Computed values

r2SCAN+rVV10 run on amorphous SiC:H with a hydrogen content of 42 at.% (simulation cell Si40C44H60), one CO2 molecule, TS geometry at one supercell's bottleneck, centred 1.45 Å from the nearest atom of the empty host, with a closest O–H contact of 2.07 Å (remark: the glass is a bond-switching model; for the intact gas, which may also react with the glass; the barrier is only a lower bound for its path) finished: harmonic vibrational frequency of the guest's 7th highest mode with the glass atoms frozen = 170 1/cm, harmonic vibrational frequency of the guest's 8th highest mode with the glass atoms frozen = 120 1/cm
r2SCAN+rVV10 run on fluorosilicate glass (SiOF) with 7% F (modelled as Si36F8O68), one HCl molecule, at one cell's bottleneck, in a ring of 11 Si and 11 O atoms, centred 2.2 Å from the nearest atom of the undisturbed glass, closest contact H to F 2.31 Å, at the transition state (remark: the glass is a bond-switching model) finished: highest harmonic frequency of the guest (host atoms fixed) = 2910 1/cm, 2nd highest harmonic frequency of the guest (host atoms fixed) = 370 1/cm, 3rd highest harmonic frequency of the guest (host atoms fixed) = 250 1/cm, harmonic vibrational frequency of the guest's 4th highest mode with the glass atoms frozen = 210 1/cm, harmonic vibrational frequency of the guest's 5th highest mode with the glass atoms frozen = 140 1/cm